Simulation summary

* GaIn2As2Sb in P3m1: DFT (r2SCAN) density of states within about 0.4 eV of the Fermi energy 0.066 states/eV per atom
* ordered Bi2S1.5Se1.5 in Pm, bismuth-site lead (Pb_Bi) (site 7 of 8), 1-in-16 replacement: r2SCAN+rVV10 (remark: doubtful: it includes the strain energy of another functional's geometry) ΔE_sub 0.5 eV
* ordered Hf0.5Zr0.5N in C2/m: DFT (PBEsol) (remark: doubtful: it includes the strain energy of another functional's geometry) E_f -2.2 eV per atom
* Zn2CuIrSc4 in R-3m, scandium-site zirconium (Zr_Sc) (next to 1 Cu, 3 Ir and 4 Zn), 1-in-16 replacement: DFT (r2SCAN) (remark: doubtful: the average over energy may be far from the value at the Fermi level itself, and can even change the other way) density of states within about 0.4 eV of the Fermi energy 0.578 states/eV per atom
* ordered In0.75Ga0.25Se in Pm, 2D slab, 1 monolayer: HSEsol calculated lowest direct bandgap 2.471 eV
* GaSb in I-4m2, (100) slab, 16.3 Å thin film: DFT (r2SCAN) surface energy 0.4 J m-2
* TiO2 in Fd-3m, titanium-site ytterbium (Yb_Ti), doped with 12.5% ytterbium: DFT (PBE) a 8.544 Å, ⟨d⟩ from the doped site to its 4 NNs 2.067 Å, ΔV/V (per-atom volumes) 5.443 %
* ZrSiO4 in P2: DFT (PBEsol) D_calc 3.014 g cm⁻³, average distance from each atom to its closest neighbor 1.714 Å, a 5.606 Å, unit cell dimension b 5.793 Å, c lattice constant 9.456 Å, conventional unit-cell parameter β 99.35 degrees; vs measured: ZrSiO4 (zircon, I41/amd): density 4.68 g/cm³ (theoretical density)
* thortveitite-type Mg2P2O7, (110) slab, 5.0 Å thin film: DFT (PBEsol) surface energy 0.6 J m-2
* MoV2WO10 in P-4: vdW-DF-C09 maximum atom-resolved spin moment 0.861 μB
* YNbO4 in P2/c: DFT (LDA) (remark: doubtful: it includes the strain energy of another functional's geometry) E_f -3.6 eV per atom
* ReMo2TaS8 in Pmm2, neutral rhenium self-interstitial (Re_i), 24-atom cell, μi = μi(pure element): PET-MAD-S 1.6 (machine-learned potential) (remark: doubtful: it includes the strain energy of another functional's geometry) formation energy 4.1 eV
* β-SiC, (110) slab, 4.6 Å slab, dangling bonds saturated with H: DFT (PBE) conduction band minimum below the vacuum level 2.5 eV
* CdMgSSe in P3m1, (11-20) slab, 8.3 Å thin film: MS2 ionization potential 6.2 eV
* AuCsBr3 perovskite in I4/mmm, (100) slab, 7.9 Å thin film: DFT (PBE) surface energy 0.1 J m-2
* NiPtGe2 in P2_1/c, (010) slab, 11.9 Å thin film: DFT (PBEsol) surface energy 1.2 J m-2
* CrB, film with its surfaces parallel to the (001) planes, thickness of about 9 Å, with substitution of the outermost Cr by Mo: DFT (PBEsol) average distance from each atom to its closest neighbor 1.957 Å, vertical height h between the lowest and highest atoms 7.413 Å, nearest-neighbor distance between a substituted site and the rest of the film 2.182 Å
* body-centered cubic Rb, neutral hydrogen interstitial defect (H_i), 32-atom cell, μi = μi(pure element): DFT (PBEsol) formation energy 0.0 eV
* SnPdNiAu in P3m1, (11-20) slab, 4.0 Å thin film: DFT (PBEsol) (remark: doubtful) density of states within about 0.2 eV of the Fermi energy 0.670 states/eV per atom
* WGeSi in Cm, neutral missing tungsten atom (v_W) (next to 8 Ge and 2 Si), 36-atom cell, μi = μi(pure element): DFT (r2SCAN) formation energy 1.8 eV
* β-SbO2 in C2/c, (001) surface, 9.1 Å film: LAK (remark: doubtful: it includes the strain energy of another functional's geometry) surface energy 1.4 J m-2
* AgScBr4 in R-3m, neutral Br interstitial, 24-atom cell: rVV10 density of states within about 0.4 eV of the Fermi energy 0.785 states/eV per atom
* Sn3S2Se4 in P3m1, tin-site hafnium (Hf_Sn) (site 3 of 3), 1-in-12 replacement: PBE+D3(BJ) a 3.770 Å, c lattice constant 17.97 Å, ⟨d⟩ from the doped site to its 6 NNs 2.684 Å, ΔV/V (per-atom volumes) -0.337 %
* VNb4Ta3C6N2 in Cm: DFT (PBE) density of states within about 0.4 eV of the Fermi energy 0.642 states/eV per atom